Relaxed structures from a DFT study of Pd on Bi's site in BiSbTe3 (P2/m)

They can include metastable forms and reference structures, such as a clean host or a free molecule. Learned potentials proposed many of the starting structures, and made any amorphous part.

A periodic cell (Bi19PdSb20Te60, charge -3), relaxed in r2SCAN+rVV10:
100
Lattice="10.0357 4.3389 -10.3972 -2.5098 13.0166 10.3928 12.5419 4.3389 10.384" pbc="T T T"
Te 7.579 4.364 -6.592
Te 11.347 6.469 -6.536
Te 9.982 4.349 -3.688
Te 6.353 6.514 -3.72
Te 13.886 6.515 -3.74
Te 9.962 8.699 -3.681
Bi 12.564 8.728 -2.061
Sb 8.744 6.517 -1.967
Sb 16.365 6.527 -1.955
Sb 8.789 10.878 -1.983
Bi 4.973 4.25 -1.931
Te 3.738 2.116 -0.016
Te 7.543 4.345 -0.016
Te 3.771 6.503 0.006
Te 11.307 6.521 0.034
Te 7.534 8.68 0.029
Te 15.061 8.692 0.027
Te 11.296 10.856 0.033
Te 7.545 13.059 0.034
Bi 10.019 4.337 2.026
Sb 6.292 6.491 1.986
Sb 13.81 6.516 1.998
Bi 2.507 8.656 2.04
Bi 10.028 8.705 2.045
Bi 17.573 8.69 2.021
Sb 6.288 10.898 2.043
Sb 13.821 10.887 1.989
Bi 17.585 13.026 2.029
Bi 2.505 4.237 2.061
Bi 10.034 13.122 2.055
Sb 13.757 15.294 2.053
Sb 21.561 10.728 2.16
Sb 6.521 15.317 2.189
Pd 8.393 17.342 2.264
Te 12.494 17.358 3.592
Te 5.085 4.309 3.708
Te 5.101 8.659 3.694
Te 12.627 8.709 3.706
Te 12.626 13.065 3.713
Te 20.121 13.067 3.72
Te 16.245 15.197 3.748
Te 1.206 6.473 3.753
Te 8.705 6.51 3.766
Te 16.258 6.533 3.768
Te 8.727 10.892 3.771
Te 16.257 10.88 3.756
Te 5.068 12.977 3.758
Te 8.839 15.229 3.886
Te 11.366 6.51 6.621
Te 11.377 10.845 6.636
Te 7.439 4.327 6.709
Te 3.833 6.535 6.667
Te -0.031 8.627 6.692
Te 7.465 8.669 6.711
Te 15.024 8.742 6.662
Te 3.834 10.819 6.656
Te 7.464 13.012 6.7
Te 15 13.041 6.706
Te 3.837 15.179 6.651
Te 11.399 15.209 6.653
Te 18.895 15.2 6.657
Te 15 17.366 6.712
Bi 10.034 4.346 8.35
Sb 13.829 6.515 8.404
Bi 10.06 8.658 8.375
Sb -1.218 10.839 8.428
Sb 6.266 10.844 8.411
Sb 13.805 10.818 8.404
Bi 2.514 13.006 8.382
Bi 10.066 13.027 8.361
Bi 17.587 12.999 8.371
Sb 6.269 15.203 8.403
Sb 13.817 15.19 8.427
Bi 10.071 17.402 8.373
Bi 17.586 17.373 8.369
Sb 6.264 6.535 8.459
Bi 2.477 8.76 8.464
Te 8.797 6.51 10.381
Te 5.035 8.677 10.386
Te 12.574 8.657 10.374
Te 1.226 10.908 10.4
Te 8.799 10.852 10.384
Te 5.031 13.021 10.389
Te 12.56 13.027 10.388
Te 8.794 15.193 10.396
Te 16.324 15.199 10.42
Te 12.552 17.37 10.418
Te 16.321 19.552 10.393
Sb 11.301 10.799 12.419
Bi 7.519 13.019 12.428
Sb 11.323 15.18 12.371
Bi 15.092 17.366 12.443
Sb 3.711 15.092 12.452
Te 10.124 13.016 14.081
Te 13.738 15.184 14.147
Te 10.111 17.357 14.088
Te 6.202 15.182 14.152
Te 8.864 15.177 17.032
Te 12.5 17.344 17.062
Te 10.118 17.377 20.558

A periodic cell (Bi19PdSb20Te60, charge -3), relaxed in r2SCAN+rVV10:
100
Lattice="10.0357 4.3389 -10.3972 -2.5098 13.0166 10.3928 12.5419 4.3389 10.384" pbc="T T T"
Te 7.637 4.339 -6.703
Te 11.269 6.349 -6.676
Te 6.371 6.541 -3.759
Te 13.858 6.529 -3.757
Te 9.976 4.339 -3.677
Te 9.994 8.7 -3.7
Bi 5.031 4.349 -2.039
Sb 8.762 6.481 -1.962
Sb 16.337 6.552 -1.996
Bi 12.549 8.732 -2.037
Sb 8.796 10.832 -2.018
Te 3.664 2.179 -0.211
Te 7.526 4.341 -0.039
Te 3.756 6.495 -0.019
Te 11.301 6.51 0.001
Te 7.536 8.672 -0.005
Te 15.061 8.681 0.006
Te 11.286 10.849 0.009
Te 7.549 13.018 0.008
Te 15.063 13.019 0.005
Bi 9.998 4.304 2.046
Sb 6.276 6.476 1.981
Sb 13.812 6.508 1.971
Bi 2.497 8.647 2.019
Bi 10.026 8.691 2.024
Bi 17.588 8.68 2.003
Sb 21.438 10.806 1.99
Sb 6.3 10.856 1.995
Sb 13.812 10.873 1.965
Bi 17.568 13.027 2.013
Sb 6.439 15.213 2.049
Sb 13.759 15.226 2.015
Bi 2.471 4.187 2.123
Bi 9.996 13.14 2.075
Pd 3.406 1.266 2.243
Te 5.065 4.355 3.735
Te 1.192 6.498 3.743
Te 8.698 6.497 3.741
Te 16.259 6.502 3.729
Te 5.087 8.653 3.668
Te 12.61 8.671 3.669
Te 16.255 10.85 3.728
Te 8.724 10.852 3.741
Te 5.099 13.007 3.677
Te 12.611 13.02 3.693
Te 20.167 12.997 3.654
Te 16.232 15.183 3.733
Te 8.77 15.296 3.685
Te 12.551 17.233 3.793
Te 11.281 6.513 6.579
Te 3.82 10.838 6.641
Te 11.348 10.854 6.638
Te 3.833 15.189 6.629
Te 18.891 15.19 6.636
Te 7.472 4.348 6.731
Te 3.803 6.566 6.676
Te -0.054 8.701 6.724
Te 7.446 8.694 6.701
Te 14.972 8.694 6.674
Te 7.455 13.025 6.698
Te 14.991 13.038 6.706
Te 11.36 15.189 6.658
Te 15.019 17.377 6.715
Bi 10.143 4.349 8.431
Sb 6.246 6.526 8.395
Sb 13.725 6.491 8.364
Bi 10.026 8.673 8.362
Sb 13.792 10.83 8.391
Sb -1.258 10.851 8.432
Sb 6.236 10.872 8.409
Bi 2.496 13.015 8.376
Bi 10.033 13.011 8.37
Bi 17.571 12.991 8.371
Sb 6.245 15.186 8.401
Sb 13.795 15.198 8.403
Bi 10.062 17.392 8.367
Bi 17.593 17.358 8.361
Bi 2.466 8.781 8.477
Te 8.781 6.513 10.382
Te 12.555 8.671 10.363
Te 1.226 10.924 10.416
Te 8.777 10.851 10.379
Te -2.437 13.03 10.392
Te 4.984 13.022 10.394
Te 12.548 13.018 10.373
Te 8.773 15.185 10.388
Te 16.317 15.188 10.383
Te 12.548 17.356 10.397
Te 16.308 19.53 10.374
Sb 11.306 10.833 12.379
Sb 11.307 15.183 12.365
Bi 15.079 17.361 12.406
Bi 7.476 13.06 12.451
Sb 3.482 15.042 12.505
Te 10.103 12.997 14.055
Te 13.742 15.172 14.111
Te 10.099 17.338 14.058
Te 6.248 15.194 14.175
Te 8.875 15.196 17.043
Te 12.461 17.346 17.072

A periodic cell (Bi19PdSb20Te60, charge -3), relaxed in r2SCAN+rVV10:
100
Lattice="10.0357 4.3389 -10.3972 -2.5098 13.0166 10.3928 12.5419 4.3389 10.384" pbc="T T T"
Te 7.63 4.351 -6.684
Te 11.257 6.406 -6.675
Te 9.975 4.358 -3.668
Te 6.325 6.504 -3.708
Te 13.835 6.534 -3.723
Te 9.976 8.702 -3.68
Sb 8.739 6.505 -1.993
Sb 16.319 6.554 -2
Bi 12.538 8.722 -2.001
Sb 8.778 10.842 -2.004
Bi 4.961 4.247 -1.92
Te 3.714 2.115 0
Te 7.52 4.35 -0.003
Te 3.745 6.502 0.009
Te 11.293 6.511 0.03
Te 7.528 8.685 0.021
Te 15.051 8.678 0.025
Te 11.283 10.869 0.023
Te 18.805 10.853 -0.007
Te 7.539 13.039 0.022
Te 15.023 13.031 0.002
Bi 9.993 4.329 2.034
Sb 6.255 6.494 1.994
Sb 13.805 6.508 1.993
Bi 2.489 8.664 2.036
Bi 10.017 8.705 2.04
Bi 17.582 8.695 2.025
Sb 6.307 10.876 2.012
Sb 13.805 10.875 1.982
Sb 6.4 15.243 2.004
Bi 2.437 4.225 2.111
Sb 21.456 10.838 2.073
Bi 17.53 13.054 2.051
Bi 10.021 13.197 2.127
Sb 13.559 15.335 2.118
Pd 10.918 16.016 2.247
Te 5.057 4.314 3.706
Te 5.073 8.663 3.687
Te 12.61 8.677 3.689
Te 16.24 10.857 3.746
Te 5.116 13.046 3.684
Te 12.619 12.995 3.745
Te 20.136 13.011 3.683
Te 8.746 15.354 3.743
Te 1.177 6.496 3.759
Te 8.689 6.499 3.752
Te 16.257 6.518 3.752
Te 8.716 10.856 3.763
Te 16.264 15.172 3.787
Te 12.536 17.452 3.787
Te 3.834 6.491 6.643
Te 3.817 10.861 6.64
Te 3.831 15.23 6.637
Te 7.459 4.351 6.748
Te 11.336 6.526 6.652
Te -0.088 8.688 6.705
Te 7.44 8.69 6.735
Te 14.97 8.696 6.72
Te 11.343 10.855 6.663
Te 7.443 13.03 6.718
Te 14.991 13.042 6.721
Te 11.356 15.207 6.661
Te 18.887 15.19 6.659
Te 14.994 17.365 6.726
Bi 10.118 4.349 8.446
Sb 13.768 6.503 8.42
Bi 2.518 8.659 8.352
Bi 10.023 8.674 8.393
Sb 6.219 10.849 8.421
Sb 13.783 10.849 8.418
Sb -1.321 10.866 8.407
Bi 2.482 13.037 8.366
Bi 10.027 13.03 8.377
Bi 17.569 12.983 8.386
Sb 6.225 15.187 8.414
Sb 13.793 15.208 8.421
Bi 10.04 17.381 8.391
Bi 17.584 17.37 8.362
Sb 6.263 6.532 8.472
Te 1.169 10.864 10.172
Te 12.542 8.689 10.384
Te 8.76 10.86 10.397
Te -2.45 13.024 10.393
Te 4.965 13.025 10.397
Te 12.532 13.023 10.397
Te 8.765 15.187 10.398
Te 16.304 15.197 10.408
Te 12.541 17.359 10.416
Te 16.294 19.533 10.39
Sb 11.284 10.842 12.404
Sb 3.681 15.138 12.416
Sb 11.286 15.187 12.372
Bi 15.07 17.361 12.427
Bi 7.458 12.992 12.458
Te 10.079 13.009 14.074
Te 6.144 15.176 14.139
Te 13.724 15.178 14.134
Te 10.074 17.336 14.08
Te 8.772 15.202 16.998
Te 12.439 17.378 17.074

A periodic cell (Bi9PdSb10Te30, charge -3), relaxed in r2SCAN+rVV10 with forces of up to 0.12 eV/Å left:
50
Lattice="-7.5259 8.6777 0.0044 5.0161 4.3389 10.3884 2.5098 8.6777 -10.3928" pbc="T T T"
Sb 1.272 10.872 -8.356
Bi -2.536 13.199 -8.365
Te -3.539 15.699 -7.078
Te 0.079 8.648 -6.725
Te 0.052 13.003 -6.717
Te 3.564 10.838 -6.489
Te -1.194 6.43 -3.795
Te -1.222 10.799 -3.771
Te 2.419 8.609 -3.711
Te -5.068 13.013 -3.727
Te 2.402 12.981 -3.676
Te -1.236 15.107 -3.733
Sb 1.235 6.44 -1.996
Bi -2.509 8.614 -2.048
Sb -6.297 10.821 -2.048
Sb 1.29 10.827 -1.997
Bi -2.534 12.878 -1.952
Bi 5.146 12.997 -1.984
Sb 1.251 15.122 -1.996
Bi -2.51 17.257 -2.018
Te 0.04 4.233 -0.058
Te -3.756 6.473 -0.102
Te 0.006 8.602 -0.017
Te -3.806 10.631 -0.025
Te 3.743 10.817 -0.037
Te -0.002 12.956 -0.016
Te -3.777 15.105 0.001
Te 3.756 15.156 -0.032
Te -0.022 17.316 -0.004
Sb -1.211 6.559 2.003
Bi 2.53 8.621 2.017
Sb -1.263 10.766 2.025
Sb 6.447 10.936 1.955
Bi 2.502 13.023 1.984
Sb -1.236 15.181 1.973
Bi 2.491 3.974 2.096
Pd -4.722 9.588 2.424
Te -2.492 8.635 3.589
Te 1.229 6.463 3.717
Te 5.153 8.633 3.656
Te 1.229 10.816 3.716
Te -2.42 12.911 3.679
Te 1.201 15.203 3.715
Te 3.819 6.42 6.561
Te -3.732 10.76 6.628
Te -0.111 8.609 6.669
Te -0.075 12.925 6.652
Bi 2.466 8.661 8.387
Sb -1.263 10.802 8.383
Te -2.475 12.998 10.32

A periodic cell (Bi9PdSb10Te30, charge +1), relaxed in HSE06:
50
Lattice="-7.5259 8.6777 0.0044 5.0161 4.3389 10.3884 2.5098 8.6777 -10.3928" pbc="T T T"
Sb 1.298 10.836 -8.426
Bi -2.489 13.049 -8.368
Te -3.609 15.553 -7.016
Te 0.12 8.663 -6.745
Te 0.138 13 -6.714
Te -1.197 6.51 -3.729
Te -1.19 10.853 -3.723
Te 2.478 13.003 -3.659
Te -5.101 13.057 -3.652
Te -1.195 15.143 -3.656
Te 2.437 8.672 -3.645
Sb 1.249 6.502 -1.965
Bi -2.486 8.675 -2.031
Sb 1.243 10.796 -1.976
Sb -6.308 10.854 -2.02
Bi -2.493 13.016 -2.017
Bi 5.009 12.97 -1.995
Bi -2.505 17.334 -1.96
Sb 1.265 15.164 -1.924
Te -0.029 4.343 -0.027
Te 0.006 8.695 0.006
Te 3.764 10.863 0.013
Te -0.005 12.997 0.027
Te -3.761 15.178 0.02
Te 3.767 15.181 0.01
Te 0.035 17.331 0.007
Te -7.34 8.685 0.106
Te -3.879 10.665 0.146
Te -3.867 6.697 0.15
Pd -5.026 8.675 1.68
Bi 2.493 4.331 1.992
Sb -1.287 6.493 1.981
Sb -1.289 10.865 1.978
Sb 6.296 10.896 1.961
Sb -1.242 15.213 2.04
Bi 2.468 8.678 2.088
Bi 2.471 13.04 2.066
Te -2.878 8.654 3.327
Te 1.405 1.823 3.381
Te 5.141 8.696 3.68
Te -2.454 13.001 3.665
Te 1.153 6.495 3.756
Te 1.153 10.827 3.767
Te 1.194 15.223 3.77
Te 3.785 6.525 6.654
Te -0.136 8.661 6.734
Te -3.668 10.822 6.714
Te -0.104 13.029 6.729
Bi 2.521 8.658 8.316
Sb -1.266 10.834 8.419

A periodic cell (Bi9PdSb10Te30, net moment 1 μB), relaxed in HSE06:
50
Lattice="-7.5259 8.6777 0.0044 5.0161 4.3389 10.3884 2.5098 8.6777 -10.3928" pbc="T T T"
Sb 1.31 10.835 -8.446
Bi -2.484 13.07 -8.375
Te -3.618 15.542 -7.015
Te 0.122 8.673 -6.761
Te 0.127 12.995 -6.725
Te -1.205 6.513 -3.727
Te 2.424 8.683 -3.651
Te -1.223 10.842 -3.715
Te 2.43 12.997 -3.664
Te -1.235 15.125 -3.665
Te -5.106 13.051 -3.644
Sb 1.241 6.505 -1.972
Bi -2.506 8.67 -2.018
Sb 1.249 10.826 -1.987
Sb -6.309 10.865 -1.985
Bi -2.504 12.993 -1.995
Bi 5.072 12.98 -1.961
Sb 1.263 15.126 -1.954
Bi -2.504 17.331 -1.977
Te -0.015 4.331 -0.048
Te 3.758 6.504 0.01
Te -7.47 8.678 0.004
Te -0.001 8.685 0.016
Te 3.744 10.858 -0.001
Te 0 13.01 0.008
Te 3.747 15.19 -0.014
Te 0.014 17.332 0.013
Te -3.893 6.722 0.182
Te -3.884 10.647 0.163
Pd -4.991 8.681 1.745
Sb 6.326 10.902 1.935
Bi 2.491 4.313 1.989
Sb -1.268 6.538 2.02
Sb -1.269 10.834 2.026
Bi 2.482 13.043 2.048
Sb -1.233 15.213 2.025
Bi 2.485 8.676 2.065
Te 1.392 1.831 3.381
Te -2.666 8.662 3.461
Te 5.148 8.701 3.663
Te -2.46 12.987 3.67
Te 1.173 6.49 3.756
Te 1.187 10.837 3.76
Te 1.189 15.217 3.756
Te 3.783 6.539 6.661
Te -0.132 8.662 6.72
Te -3.686 10.823 6.693
Te -0.107 13.018 6.734
Bi 2.498 8.662 8.318
Sb -1.272 10.837 8.409

A periodic cell (Bi9PdSb10Te30, charge -1), relaxed in HSE06 with forces of up to 0.11 eV/Å left:
50
Lattice="-7.5259 8.6777 0.0044 5.0161 4.3389 10.3884 2.5098 8.6777 -10.3928" pbc="T T T"
Sb 1.32 10.845 -8.458
Bi -2.475 13.09 -8.394
Te -3.625 15.547 -7.037
Te 0.126 8.683 -6.773
Te 0.113 12.988 -6.731
Te -1.212 6.515 -3.718
Te 2.41 8.688 -3.657
Te -1.262 10.831 -3.706
Te 2.359 12.989 -3.687
Te -1.27 15.113 -3.672
Te -5.113 13.041 -3.632
Sb 1.232 6.508 -1.975
Bi -2.521 8.668 -2.004
Sb 1.25 10.846 -1.988
Bi -2.504 12.978 -1.977
Bi 5.097 12.987 -1.971
Sb 1.262 15.106 -1.98
Bi -2.509 17.331 -1.997
Sb -6.307 10.881 -1.949
Te -0.001 4.327 -0.054
Te 3.757 6.507 0.009
Te -0.006 8.673 0.028
Te 3.715 10.851 -0.025
Te 0.002 13.013 -0.004
Te 3.729 15.197 -0.046
Te -0.007 17.327 0.017
Te -3.919 6.749 0.207
Te -3.897 10.615 0.183
Pd -4.97 8.688 1.791
Sb 6.349 10.903 1.915
Bi 2.495 4.292 1.986
Bi 2.507 8.677 2.048
Bi 2.497 13.048 2.038
Sb -1.224 15.206 2.011
Sb -1.249 6.6 2.083
Sb -1.255 10.787 2.104
Te 1.386 1.827 3.366
Te 5.161 8.7 3.65
Te -2.414 8.665 3.677
Te -2.463 12.966 3.683
Te 1.189 15.21 3.742
Te 1.212 6.474 3.757
Te 1.242 10.858 3.757
Te 3.777 6.556 6.661
Te -0.107 8.67 6.71
Te -3.705 10.814 6.661
Te -0.109 13.007 6.746
Bi 2.482 8.658 8.328
Sb -1.27 10.834 8.399
Te 4.961 4.329 10.304

A periodic cell (Bi9PdSb10Te30, charge -2, net moment 1 μB), relaxed in HSE06:
50
Lattice="-7.5259 8.6777 0.0044 5.0161 4.3389 10.3884 2.5098 8.6777 -10.3928" pbc="T T T"
Sb 1.334 10.858 -8.425
Bi -2.493 13.098 -8.373
Te -3.682 15.445 -6.953
Te 0.127 8.684 -6.763
Te 0.097 13.015 -6.725
Te -1.219 6.506 -3.708
Te 2.414 8.686 -3.672
Te -1.252 10.835 -3.71
Te 2.407 12.982 -3.67
Te -1.253 15.112 -3.676
Te -5.119 13.027 -3.645
Sb 1.231 6.504 -1.982
Bi -2.521 8.675 -2.007
Sb -6.321 10.879 -1.978
Sb 1.282 10.852 -1.994
Sb 1.25 15.095 -2.001
Bi -2.484 17.305 -2.027
Bi -2.556 12.903 -1.919
Bi 5.156 13.014 -1.916
Te 0.001 4.329 -0.053
Te 3.758 6.51 -0.009
Te -7.489 8.671 0.004
Te -0.003 8.663 0.006
Te 3.718 10.842 -0.023
Te 0.009 13.023 -0.023
Te 3.731 15.185 -0.042
Te -0.01 17.33 0.01
Te -3.875 6.654 0.101
Te -3.834 10.704 0.107
Pd -4.933 8.694 1.905
Sb 6.37 10.888 1.949
Bi 2.466 4.288 2.006
Sb -1.271 6.596 2.041
Bi 2.506 8.683 2.032
Sb -1.282 10.8 2.034
Bi 2.51 13.033 2.01
Sb -1.23 15.202 1.992
Te 1.325 1.932 3.452
Te -2.488 8.682 3.574
Te 1.188 6.487 3.731
Te 5.142 8.673 3.65
Te 1.228 10.855 3.724
Te -2.46 12.955 3.663
Te 1.19 15.203 3.719
Te 3.777 6.552 6.704
Te -0.109 8.686 6.713
Te -3.703 10.831 6.671
Te -0.106 13.011 6.729
Bi 2.422 8.732 8.423
Sb -1.256 10.831 8.389

A periodic cell (Bi9PdSb10Te30, charge -3), relaxed in HSE06:
50
Lattice="-7.5259 8.6777 0.0044 5.0161 4.3389 10.3884 2.5098 8.6777 -10.3928" pbc="T T T"
Bi -2.48 13.13 -8.363
Sb 1.486 10.796 -8.26
Pd -4.19 17.421 -8.141
Te 0.084 8.702 -6.671
Te 0.044 13.107 -6.691
Te 3.792 10.875 -6.555
Te -3.691 15.229 -6.614
Te -1.191 6.486 -3.718
Te 2.439 8.7 -3.657
Te -1.225 10.838 -3.725
Te 2.377 13.01 -3.653
Te -5.1 13.063 -3.71
Te -1.187 15.186 -3.691
Sb 1.248 6.459 -2.002
Bi -2.497 8.674 -2.024
Sb -6.301 10.868 -2.008
Bi -2.553 12.914 -1.962
Bi 5.029 13.016 -2.048
Bi -2.456 17.303 -2.037
Sb 1.289 10.846 -1.932
Sb 1.275 15.169 -1.942
Te 0.059 4.287 -0.067
Te -3.795 6.519 -0.044
Te 0.013 8.659 -0.022
Te -3.746 10.81 -0.018
Te 3.74 10.86 -0.013
Te 0.031 13.042 -0.045
Te -3.751 15.177 -0.01
Te 3.768 15.173 -0.036
Te 0.019 17.375 -0.01
Bi 2.483 4.268 2.012
Bi 2.529 8.686 2.003
Sb -1.293 10.763 1.986
Bi 2.49 13.022 1.975
Sb -1.241 15.236 1.999
Sb -1.274 6.588 2.068
Sb 6.508 11.006 2.138
Te -2.438 8.687 3.567
Te -2.427 12.949 3.629
Te 1.218 6.482 3.688
Te 5.082 8.599 3.675
Te 1.248 10.848 3.695
Te 1.207 15.215 3.693
Te -3.697 10.823 6.647
Te 3.828 6.483 6.657
Te -0.022 8.626 6.68
Te -0.054 12.998 6.693
Bi 2.43 8.714 8.441
Sb -1.207 10.814 8.368
Te -2.448 13.003 10.142

A periodic cell (Bi9PdSb10Te30, charge -1, net moment 2 μB), relaxed in HSE06:
50
Lattice="-7.5259 8.6777 0.0044 5.0161 4.3389 10.3884 2.5098 8.6777 -10.3928" pbc="T T T"
Sb 1.333 10.847 -8.414
Bi -2.496 13.075 -8.362
Te -3.667 15.441 -6.937
Te 0.129 8.674 -6.749
Te 0.113 13.021 -6.723
Te -1.209 6.503 -3.709
Te 2.429 8.676 -3.662
Te -1.213 10.846 -3.713
Te -1.214 15.126 -3.662
Te -5.111 13.031 -3.649
Te 2.472 12.992 -3.645
Sb 1.241 6.496 -1.979
Bi -2.504 8.677 -2.011
Sb 1.271 10.825 -1.985
Sb -6.322 10.856 -1.999
Sb 1.258 15.127 -1.957
Bi -2.486 17.306 -1.997
Bi -2.537 12.942 -1.949
Bi 5.091 12.997 -1.946
Te 0.001 4.33 -0.039
Te 0.005 8.675 0
Te 3.745 10.845 0
Te 0.014 13.016 -0.009
Te -3.758 15.184 0.003
Te 3.757 15.175 -0.012
Te 0.014 17.333 0.006
Te -3.842 6.624 0.074
Te -7.398 8.677 0.085
Te -3.822 10.734 0.094
Pd -5.022 8.69 1.787
Bi 2.467 4.315 2.019
Sb -1.298 6.547 1.988
Sb -1.307 10.828 1.976
Sb 6.354 10.892 1.969
Bi 2.495 13.025 2.027
Sb -1.236 15.204 2.01
Bi 2.488 8.687 2.057
Te -2.724 8.677 3.391
Te 1.338 1.946 3.477
Te 1.156 6.505 3.734
Te 5.139 8.673 3.665
Te 1.187 10.836 3.734
Te -2.449 12.975 3.657
Te 1.198 15.21 3.735
Te 3.784 6.526 6.7
Te -0.113 8.683 6.737
Te -3.688 10.832 6.694
Te -0.097 13.019 6.726
Bi 2.457 8.719 8.412
Sb -1.262 10.836 8.398

A periodic cell (Bi9PdSb10Te30, charge +1), relaxed in DD-RSH-CAM:
50
Lattice="-7.5259 8.6777 0.0044 5.0161 4.3389 10.3884 2.5098 8.6777 -10.3928" pbc="T T T"
Sb 1.31 10.836 -8.416
Bi -2.49 13.054 -8.349
Te -3.598 15.549 -6.983
Te 0.12 8.66 -6.728
Te 0.132 12.996 -6.692
Te -1.202 6.514 -3.757
Te -1.209 10.856 -3.751
Te 2.438 8.673 -3.659
Te 2.488 13.008 -3.678
Te -5.1 13.061 -3.673
Te -1.2 15.153 -3.682
Sb 1.247 6.502 -1.974
Bi -2.496 8.673 -2.038
Sb 1.241 10.801 -1.993
Sb -6.313 10.855 -2.029
Bi -2.498 13.013 -2.033
Bi 5.034 12.973 -2.003
Bi -2.497 17.337 -1.979
Sb 1.259 15.161 -1.944
Te -0.035 4.344 -0.035
Te 0.005 8.695 0.006
Te 3.758 10.865 0.013
Te -0.009 12.995 0.025
Te -3.758 15.176 0.021
Te 3.769 15.184 0.008
Te 0.038 17.331 0.011
Te -7.356 8.685 0.086
Te -3.869 10.669 0.145
Te -3.864 6.689 0.152
Pd -5.034 8.677 1.699
Bi 2.484 4.322 2.004
Sb -1.285 6.498 2
Sb -1.289 10.851 2.001
Sb 6.31 10.893 1.965
Sb -1.238 15.206 2.047
Bi 2.467 8.675 2.106
Bi 2.472 13.038 2.083
Te 1.415 1.829 3.424
Te -2.869 8.649 3.359
Te 5.137 8.696 3.699
Te -2.464 12.993 3.686
Te 1.16 6.486 3.788
Te 1.164 10.823 3.8
Te 1.205 15.225 3.8
Te 3.771 6.526 6.617
Te -0.139 8.662 6.698
Te -3.671 10.824 6.681
Te -0.099 13.033 6.699
Bi 2.508 8.669 8.298
Sb -1.264 10.839 8.414

A periodic cell (Bi9PdSb10Te30, net moment 1 μB), relaxed in DD-RSH-CAM:
50
Lattice="-7.5259 8.6777 0.0044 5.0161 4.3389 10.3884 2.5098 8.6777 -10.3928" pbc="T T T"
Sb 1.317 10.835 -8.438
Bi -2.49 13.072 -8.356
Te -3.609 15.534 -6.983
Te 0.118 8.668 -6.745
Te 0.121 12.989 -6.706
Te -1.215 6.515 -3.754
Te 2.429 8.687 -3.664
Te -1.236 10.844 -3.741
Te 2.449 13 -3.678
Te -5.102 13.061 -3.667
Te -1.241 15.133 -3.688
Sb 1.238 6.509 -1.982
Bi -2.511 8.67 -2.026
Sb 1.245 10.826 -1.997
Sb -6.31 10.866 -1.999
Bi -2.511 12.987 -2.007
Bi 5.077 12.983 -1.975
Sb 1.256 15.132 -1.97
Bi -2.499 17.332 -1.997
Te -0.023 4.335 -0.052
Te 3.761 6.503 0.01
Te -7.464 8.679 0.004
Te -0.003 8.686 0.015
Te 3.745 10.857 0.002
Te -0.003 13.006 0.007
Te 3.748 15.196 -0.01
Te 0.017 17.331 0.013
Te -3.89 6.712 0.179
Te -3.876 10.658 0.155
Pd -4.992 8.682 1.758
Sb 6.335 10.896 1.947
Bi 2.486 4.308 1.999
Sb -1.269 6.538 2.031
Sb -1.269 10.827 2.038
Sb -1.23 15.208 2.034
Bi 2.482 8.675 2.08
Bi 2.482 13.041 2.064
Te 1.401 1.833 3.416
Te -2.67 8.66 3.485
Te 5.141 8.7 3.685
Te -2.466 12.984 3.689
Te 1.182 6.482 3.784
Te 1.196 10.837 3.79
Te 1.201 15.218 3.786
Te 3.772 6.536 6.63
Te -0.132 8.663 6.69
Te -3.692 10.824 6.664
Te -0.102 13.021 6.708
Bi 2.489 8.668 8.302
Sb -1.272 10.84 8.404

A periodic cell (Bi9PdSb10Te30, charge -1), relaxed in DD-RSH-CAM:
50
Lattice="-7.5259 8.6777 0.0044 5.0161 4.3389 10.3884 2.5098 8.6777 -10.3928" pbc="T T T"
Sb 1.322 10.842 -8.453
Bi -2.478 13.087 -8.376
Te -3.62 15.549 -7.007
Te 0.129 8.68 -6.748
Te 0.116 12.981 -6.702
Te -1.217 6.517 -3.749
Te 2.409 8.691 -3.682
Te -1.261 10.832 -3.736
Te 2.371 12.989 -3.713
Te -5.113 13.05 -3.662
Te -1.269 15.113 -3.698
Sb 1.231 6.511 -1.982
Bi -2.523 8.668 -2.014
Sb 1.247 10.844 -1.992
Sb -6.308 10.882 -1.962
Bi -2.516 12.971 -1.982
Bi 5.084 12.989 -1.991
Sb 1.26 15.114 -1.99
Bi -2.51 17.332 -2.011
Te -0.006 4.332 -0.055
Te 3.759 6.505 0.01
Te -0.007 8.674 0.028
Te 3.719 10.85 -0.019
Te -0.001 13.01 -0.002
Te 3.734 15.2 -0.041
Te -0.003 17.326 0.016
Te -3.915 6.743 0.206
Te -3.891 10.621 0.184
Pd -4.97 8.685 1.8
Sb 6.35 10.9 1.924
Bi 2.493 4.291 1.998
Bi 2.5 13.048 2.05
Sb -1.225 15.201 2.017
Sb -1.253 6.592 2.089
Bi 2.509 8.676 2.062
Sb -1.256 10.788 2.105
Te 1.395 1.822 3.397
Te -2.422 8.664 3.698
Te 5.163 8.701 3.675
Te -2.462 12.967 3.708
Te 1.216 6.471 3.792
Te 1.249 10.857 3.788
Te 1.193 15.21 3.775
Te 3.773 6.555 6.63
Te -3.71 10.815 6.63
Te -0.116 8.669 6.676
Te -0.11 13.013 6.719
Bi 2.474 8.665 8.319
Sb -1.271 10.837 8.396
Te 4.969 4.329 10.303
